First-principles data

aminated (001)-oriented monoclinic HfO2 with surface densities of 3.8 nm⁻² for bridging NH2 and 3.8 nm⁻² for bridging OH, C atom (bonded to 3 H and C) of intact adsorbed acetic acid, adsorbed at an areal density of 0.95/nm² by HSE06 ΔSCF on r2SCAN+rVV10 geometries (remark: not checked against measurements; the surface is metastable, as it has a lower form; at best metastable, as a reacted form is lower; a bond of the surface opens) => C 1s binding energy minus that of C bonded to 3 H and C in gaseous AcOH -1.86 eV
Mo(110) slab with a p(2×1) array of O adatoms in threefold-coordinated hollows (½ monolayer), C atom (bonded to 3 H and Al, and to Mo of the surface) of intact adsorbed AlMe3, adsorbed at an areal density of 0.89/nm² by r2SCAN ΔSCF on r2SCAN+rVV10 geometries (remark: not checked against measurements; at best metastable, as a reacted form is lower) => vacuum-referenced C 1s BE shift (adsorbate-free substrate's work function added) from the vapor-phase AlMe3 value for C with bonds to 3 H and Al -1.01 eV, initial-state part of the C 1s shift (relative to C bonded to 3 H and Al in gaseous AlMe3, after adding the adsorbate-free surface's work function) 1.93 eV, final-state (screening) part of the C 1s shift (relative to C bonded to 3 H and Al in gaseous AlMe3, after adding the adsorbate-free surface's work function) -2.94 eV
bare Pd(111), C atom (in C2H6N; bonded to 3 H and N; one of 2 alike) of the adsorbed product of the step SiMe3(NMe2) → SiMe3* + NMe2*, coverage 0.95 per nm² by RPBE ΔSCF on r2SCAN+rVV10 geometries (remark: not checked against measurements; the product may have lower forms) => C 1s binding energy plus the adsorbate-free surface's work function, minus the 1s binding energy of C bonded to 3 H and one N in gas-phase Me3SiNMe2 -1.15 eV
low-cristobalite SiO2 (101) facet terminated by single silanols at 4.9/nm², C atom (in C10H29N4Ta; bonded to N and 3 C) of reacted Ta(NtBu)(NMe2)3 (turned into C10H29N4Ta (with H2 from the slab, on O)), adsorbed at an areal density of 0.61/nm² by r2SCAN ΔSCF on r2SCAN+rVV10 geometries (remark: not checked against measurements; other products may be lower) => core-level C 1s binding-energy shift (relative to C bonded to N and 3 C in gaseous Ta(NtBu)(NMe2)3) 0.77 eV, initial-state part of the C 1s shift (relative to C bonded to N and 3 C in gaseous Ta(NtBu)(NMe2)3) 1.25 eV, final-state (screening) part of the C 1s shift (relative to C bonded to N and 3 C in gaseous Ta(NtBu)(NMe2)3) -0.48 eV
pristine (010) facet of Pnma NiSi (smallest lattice constant b), C atom (in C5CrO5; bonded to O and Cr, and to Ni of the surface) of reacted Cr(CO)6 (split into C5CrO5 (on Ni and Si) and CO (on Ni)), adsorbed at an areal density of 0.89/nm² by r2SCAN ΔSCF on r2SCAN+rVV10 geometries (remark: not checked against measurements; the thin slab distorts; the surface is metastable, as it has a lower form; other products may be lower) => carbon 1s binding energy plus the work function of the adsorbate-free surface, relative to the 1s binding energy of carbon bonded to oxygen and chromium in Cr(CO)6 vapor -2.99 eV, initial-state part of the C 1s shift (relative to C bonded to O and Cr in gaseous Cr(CO)6, after adding the adsorbate-free surface's work function) -0.16 eV, final-state (screening) part of the C 1s shift (relative to C bonded to O and Cr in gaseous Cr(CO)6, after adding the adsorbate-free surface's work function) -2.83 eV
p(2×2)-O/Ir(111) (0.25 ML, fcc hollow), C atom (bonded to 3 H and Si; one of 2 alike) of intact adsorbed SiMe2(NMe2)2, adsorbed at an areal density of 0.98/nm² by r2SCAN ΔSCF on r2SCAN+rVV10 geometries (remark: not checked against measurements) => C 1s XPS chemical shift vs. C bonded to 3 H and Si in BDMADMS vapor with the adsorbate-free surface's work function added 0.31 eV, initial-state part of the C 1s shift (relative to C bonded to 3 H and Si in gaseous SiMe2(NMe2)2, after adding the adsorbate-free surface's work function) 1.88 eV, final-state (screening) part of the C 1s shift (relative to C bonded to 3 H and Si in gaseous SiMe2(NMe2)2, after adding the adsorbate-free surface's work function) -1.57 eV
(2×2)-O/Ru(0001) (0.25 ML, hcp hollow), C atom (bonded to 3 H and C; one of 3 alike) of intact adsorbed tBuNH2, adsorbed at an areal density of 0.99/nm² by RPBE ΔSCF on r2SCAN+rVV10 geometries (remark: not checked against measurements; the hole is probably overscreened in this small cell) => core-level C 1s binding-energy shift (relative to C bonded to 3 H and C in gaseous tBuNH2, after adding the adsorbate-free surface's work function) -0.63 eV
bare Rh(111), C atom (bonded to 2 H, O and C; one of 4 alike) of intact adsorbed Si(OEt)4, coverage 1.01 per nm² by PBEsol ΔSCF on r2SCAN+rVV10 geometries (remark: not checked against measurements; the hole is probably overscreened in this small cell) => core-level C 1s binding-energy shift (relative to C bonded to 2 H, O and C in gaseous Si(OEt)4, after adding the adsorbate-free surface's work function) -0.18 eV
hydroxylated m-ZrO2(-111) at a bridging OH coverage of 4.5 nm⁻², C atom (bonded to O and 2 C, and to O of the surface) of intact adsorbed acetylacetone (enol), adsorbed at an areal density of 0.75/nm² by HSE06 ΔSCF on r2SCAN+rVV10 geometries (remark: not checked against measurements; at best metastable, as a reacted form is lower; a bond of the surface opens) => C 1s core-level shift relative to C bonded to O and 2 C in gas-phase Hacac (heavy-atom neighbors at 1.25, 1.43 and 1.50 Å) -0.01 eV
bare RuAl(110) surface, C atom (in C4H10AlO; bonded to 3 H and C; one of 2 alike) of reacted AlMe2(OiPr) (split into C4H10AlO (on Al and Ru) and CH3 (on Ru)), adsorbed at an areal density of 1.00/nm² by r2SCAN ΔSCF on r2SCAN+rVV10 geometries (remark: not checked against measurements; other products may be lower) => core-level C 1s binding-energy shift (relative to C bonded to 3 H and C in gaseous AlMe2(OiPr), after adding the adsorbate-free surface's work function) -0.86 eV, initial-state part of the C 1s shift (relative to C bonded to 3 H and C in gaseous AlMe2(OiPr), after adding the adsorbate-free surface's work function) 1.67 eV, final-state (screening) part of the C 1s shift (relative to C bonded to 3 H and C in gaseous AlMe2(OiPr), after adding the adsorbate-free surface's work function) -2.53 eV
bare amorphous InGaZnO4 substrate, C atom (bonded to 3 H and C; 0.6 Å above the adsorbate-free surface's top heavy atom; one of 2 alike) of intact adsorbed AlEt3, adsorbed at an areal density of 0.86/nm² by PBEsol ΔSCF on r2SCAN+rVV10 geometries (remark: not checked against measurements; one small patch, and a learned potential made the glass; at best metastable, as a reacted form is lower) => C 1s core-level shift with respect to C bound to 3 H and one C in gas-phase triethylaluminum -0.71 eV
SiO2/4H-SiC(1-100) interface, C atom (bonded to 1 O at 1.47 Å and 3 Si at 1.87 to 1.90 Å; 1.1 Å into the 4H-SiC from the interface) in a stack by r2SCAN ΔSCF on HSE06 geometries (remark: atoms' shifts narrowly missed their lab check; one small model of the interface) => core-level shift (CLS) of C 1s from its mean binding energy at interior sites of the 4H-SiC 1.51 eV
bare CoSi2(111), ending in a Si-Co-Si trilayer, C atom (bonded to 3 H and C; one of 2 alike) of intact adsorbed acetone, coverage 0.91 per nm² by r2SCAN ΔSCF on r2SCAN+rVV10 geometries (remark: not checked against measurements; a bond of the surface opens) => core-level C 1s binding-energy shift (relative to C bonded to 3 H and C in gaseous acetone, after adding the adsorbate-free surface's work function) -1.71 eV, initial-state part of the C 1s shift (relative to C bonded to 3 H and C in gaseous acetone, after adding the adsorbate-free surface's work function) 0.34 eV, final-state (screening) part of the C 1s shift (relative to C bonded to 3 H and C in gaseous acetone, after adding the adsorbate-free surface's work function) -2.05 eV
clean α-Al2O3(0001), C atom (in C2F3O2; bonded to 2 O and C) of reacted CF3COOH (split into C2F3O2 (on Al) and H (on O)), adsorbed at an areal density of 0.73/nm² by r2SCAN ΔSCF on r2SCAN+rVV10 geometries (remark: not checked against measurements; other products may be lower; less sure, as electrons probably drifted into a level that the hole pulls down) => C 1s binding energy minus that of C bonded to 2 O and C in gaseous CF3COOH -2.11 eV, core-hole screening contribution to the C 1s binding energy shift with respect to C bound to 2 O and another C in gaseous CF3COOH -1.73 eV
bare W(110) surface, C atom (in C6H6N; bonded to H and 2 C, and to W of the surface; C-C 1.46 to 1.47 Å, C-surface W 2.18 Å; one of 3 alike) of the adsorbed product of the step aniline → NHPh* + H* (aniline dissociates at a bond to H), adsorbed at an areal density of 0.88/nm² by r2SCAN ΔSCF on r2SCAN+rVV10 geometries (remark: not checked against measurements; the product may have lower forms) => ΔEB(C 1s) with Φ of the adsorbate-free surface added, referenced to the C site in gaseous PhNH2 bonded to H and 2 C at heavy-atom distances of 1.39 and 1.40 Å -1.02 eV, initial-state part of the C 1s shift (relative to C bonded to H and 2 C in gaseous aniline, 1.39 and 1.40 Å from its heavy neighbours, after adding the adsorbate-free surface's work function) 1.73 eV, final-state (screening) part of the C 1s shift (relative to C bonded to H and 2 C in gaseous aniline, 1.39 and 1.40 Å from its heavy neighbours, after adding the adsorbate-free surface's work function) -2.75 eV
clean (100) surface of silicon with p(2×2) ordering of buckled dimers, C atom (bonded to 2 C and N) of intact adsorbed aniline, adsorbed at an areal density of 0.85/nm² by PBEsol ΔSCF on r2SCAN+rVV10 geometries (remark: not checked against measurements; less sure, as electrons probably drifted into a level that the hole pulls down) => C 1s BE shift from C bonded to N and 2 C in aniline vapor -0.54 eV
(0001) surface of β-Si3N4 with NH2 and NH coverages of 6.0 and 6.0 nm⁻², C atom (bonded to 2 H, and to N of the surface) of intact adsorbed CH2, adsorbed at an areal density of 0.67/nm² by PBEsol ΔSCF on r2SCAN+rVV10 geometries (remark: not checked against measurements; at best metastable, as a reacted form is lower) => ΔEB(C 1s) relative to C bound to 4 H in CH4(g) -3.63 eV
bare NiAl(110) surface, C atom (bonded to 2 H, O and C) of intact adsorbed EtOH, adsorbed at an areal density of 1.08/nm² by PBEsol ΔSCF on r2SCAN+rVV10 geometries (remark: not checked against measurements; the hole is probably overscreened in this small cell) => core-level C 1s binding-energy shift (relative to C bonded to 2 H, O and C in gaseous EtOH, after adding the adsorbate-free surface's work function) -0.64 eV